clean amorphous Al2O3 surface, surface O atom (bonded to 3 Al, and to Ga of the adsorbate; 0.5 Å below the adsorbate-free surface's top heavy atom) beside reacted GaMe3 (split into C2H6Ga (on O) and CH3 (on Al)), at a coverage of 0.90/nm² by r²SCAN+rVV10 (remark: one small patch, and a learned potential made the glass; other products may be lower) → shortest O-Al bond distance 1.82 angstrom, longest O–Al bond length 1.96 angstrom, O–Ga(ads) bond length 2.23 angstrom